Calculated properties

subsurface O (interstitial) at stepped Ru(10-15), the most weakly bound atom of an adsorbed layer of 4.9 O atoms/nm² (5 per cell), with the others left on the surface, most stable site up to 2.15 Å deep by rev-vdW-DF2 => O vibrational frequency (lowest of three modes, frozen lattice) 313 1/cm, O vibrational frequency (second highest of three modes, frozen lattice) 492 1/cm, frozen-host frequency of the hardest of the three vibrational modes of the oxygen atom 598 1/cm